DFT results

| Crystal | Space group | Case | Functional | Remark | Result | measured |
|---|---|---|---|---|---|---|
| B2 ZnMn | No. 221 | - | GGA-PBEsol | - | density of electronic states g(E) within roughly 0.4 eV on either side of the Fermi level 0.643 states/eV per atom; largest atomic spin magnetic moment 3.200 μ_B | Mn0.50Zn0.50 (alloy, β1, CsCl type, Pm-3m): ordered moment = 3.4 μB (for Mn, canted, total Mn moment, neutron diffraction) |
| tetragonal PbAg6O5 | No. 107 | at the lattice parameters of Na6PbO5 | GGA-PBE | doubtful | density of electronic states g(E) within roughly 0.4 eV on either side of the Fermi level 0.207 states/eV per atom | - |
| monoclinic FeSbS4 | No. 8 | +6.75% shear deformation between [010] and [001] | PBE+D3(BJ) | - | density of electronic states g(E) within roughly 0.4 eV on either side of the Fermi level 0.752 states/eV per atom; largest atomic spin magnetic moment 1.846 μ_B; strain energy E_s 1.660 meV atom⁻¹; shear stress τ 0.319 GPa | - |
| rhombohedral MoSi7C8 | No. 160 | 6 GPa | BLYP | - | density of electronic states g(E) within roughly 0.4 eV on either side of the Fermi level 0.141 states/eV per atom | - |